HSE06 run on Cs4Ag2Te3 (I-4) finished: theoretical band gap Eg = 2.1 eV